Calculated properties

Compound  Symmetry  Case  Method  Remark  Result
rupture of the Ti–O linkage of Ti(OH)3–OSi(OH)3 (a molecular model of titanium silicate) on reaction with HCl in water  -  extra explicit H2O: 3, etchant: 1 mol/L, preassociated, pathway: metal binds incoming ligand first  r²SCAN-D4/SMD//B3LYP-D4  this method missed its lab check; the change with temperature is unreliable; the metal has fewer neighbors than in many solids, so may react far more easily than its film; the metal may hold too few waters; ωB97M-V's barriers on metals are below measured ones; forms with a further bridge, which can be much lower, were left out  lg(k/s⁻¹) per bond from Eyring theory at 80 °C and c(preassociated etchant) = 1 mol/L 6.8
amorphous In-Ga oxide (In:Ga = 1:2)  -  In atom (bonded to 6 O; to 7 O without the defect; 2.38 Å from the defect) at an O vacancy (charge +2; the missing O was bonded to 2 In and 2 Ga; nearest metals Ga at 2.3 Å, In at 2.4 Å, Ga at 2.4 Å, In at 2.4 Å and Ga at 3.3 Å)  LAK on r²SCAN geometries  such values missed their lab check, which had only other elements; a learned potential made the glass  ¹¹⁵In nuclear quadrupole coupling constant (C_Q) 124 MHz
amorphous In-Ga-Zn-O (In:Ga:Zn = 2:1:3)  -  O atom (bonded to 1 In, 1 Ga and 2 Zn at 1.98 to 2.15 Å), non-defective cell, melt-quench realization 3  HSE06 on r²SCAN geometries  such values missed their lab check; a learned potential made the glass; the sign means little, as η is near 1  oxygen-17 quadrupolar coupling C_Q 2.55 MHz
hydroxylated m-HfO2(-111) surface (OH coverage: 2.3 nm⁻² terminal, 2.3 nm⁻² bridging)  -  band of the O-H stretch of hydrogen-bonded OH bonded to two Hf (one mode per cell) at the reacting site after the step O-H* + HfCp2Cl2 → O-Hf(C5H5)2Cl* + HCl, 1.3 nm² supercell  GGA-PBEsol  not checked against measurements; the product may have lower forms  IR intensity per cell with the field normal to the surface 95 km/mol
Si2N2O  -  recoiling O atom, sinoite structure, axes c < b < a, bonded to 2 Si, 200-atom cell at 0 K, kicked along [-0.39 1 -0.21], 48° from pointing at a bonded neighbour, on a line that passes 0.6 Å from the N atom 2.6 Å ahead, one trajectory after a recoil of 22.6 eV  r²SCAN molecular dynamics  -  number of N lattice sites left unoccupied 0.00; number of O lattice sites left unoccupied 1; number of Si lattice sites left unoccupied 0.00; residual misplaced atom count (interstitial, shifted or anti-site) 1; like-atom replacement count 0.00; final displacement of the primary knock-on atom 5.9 Å
rutile TiO2  -  substitutional osmium on the titanium site, charge +3, spin 1/2, about D2h symmetry  HSE  -  total oxygen spin population 0.27 electrons; total osmium spin population 0.68 electrons; total titanium spin population 0.05 electrons
monoclinic ZrO2  P2_1/c, #14  substitutional carbon on the oxygen site, O site with Zr coordination number 3 and average bond distance 2.09 Å, supercell moment 0 μB for charge +4, 1 μB for charge +3  DD-r²SCAN  it has rearranged away from the named sites; such values missed their lab check  lattice relaxation energy in charge state +4, starting from the relaxed structure of charge state +3 1.33 eV; mean number of phonons emitted (Huang–Rhys factor) on relaxing in charge state +4 from the charge +3 geometry 28; effective phonon energy ħΩ in charge state +4, along the +4/+3 configuration coordinate 42 meV; lattice relaxation energy in charge state +3, starting from the relaxed structure of charge state +4 1.28 eV; mean number of phonons emitted (Huang–Rhys factor) on relaxing in charge state +3 from the charge +4 geometry 28; effective phonon energy ħΩ in charge state +3, along the +4/+3 configuration coordinate 41 meV
Ru(0001) + 1/4 ML O (hcp hollows, 2×2)  -  band of the Pt-C stretch of CH bonded to two C and Pt (mixed with the skeletal bend at CH bonded to two C and Pt; one mode per cell) at the reacting site after the step Pt(MeCp)Me3 → C9H15Pt* + H* (Pt(MeCp)Me3 dissociates at a C-H bond of the ring's methyl), 1.0 nm² supercell  r²SCAN+rVV10  not checked against measurements; the product may have lower forms  IR intensity per cell with the field normal to the surface 0.1 km/mol
the reaction SiBr2Cl* → SiBrCl* + Br* on Mo/Si-terminated tetragonal MoSi2(110)  -  -  r²SCAN+rVV10//rev-vdW-DF2  not checked against measurements  reaction energy E_rxn, non-interacting separate adsorbates -0.23 eV
SiO2(101) (α-cristobalite, 4.9 single silanols/nm²)  -  reaction O-AlMeCl* + NH2 → O-AlCl(CH2)* + NH3 (hydrogen abstraction by a radical; following O-H* + AlMe2Cl → O-AlMeCl* + CH4; the grafted Al is bonded to one O and one OH of the surface), 1.63 nm² surface cell  r²SCAN+rVV10  no other adsorption site was searched  zero-point vibrational energy (ZPVE) correction to the adsorption energy prior to reaction 0.01 eV
a-InGaO (In:Ga = 2:1)  -  O atom (bonded to 3 In and 1 Ga; 3.82 Å from the defect) at an O vacancy (charge 0; the missing O was bonded to 3 In; nearest metals In at 1.7 Å, In at 2.0 Å, In at 2.2 Å, In at 3.2 Å and In at 3.3 Å)  r²SCAN  such values missed their lab check; a learned potential made the glass  oxygen-17 quadrupolar coupling C_Q 1.90 MHz; asymmetry parameter of the nuclear quadrupole interaction 0.75
amorphous In-Ga-Zn-O (In:Ga:Zn = 2:3:1)  -  Ga atom (with a share of the trapped electrons; neighbours O at 1.88, 1.91 and 1.96 Å; nearest metal In at 2.65 Å; 3.05 Å from the defect) at interstitial H (charge -1; as a hydroxyl; nearest metals Ga at 2.4 Å, Zn at 2.6 Å, In at 2.8 Å, Ga at 3.0 Å and Ga at 3.1 Å)  HSE06 ΔSCF on r²SCAN geometries  not checked against measurements; a learned potential made the glass; metals trap two of the electrons, and in HSE06 such forms are almost never as stable as charge +1; includes a lasting rearrangement of the glass; without the cell's charged background, about 0.2 eV higher per unit of positive charge  Ga 2p XPS binding energy shift vs. the mean over Ga atoms in the defect-free film -0.32 eV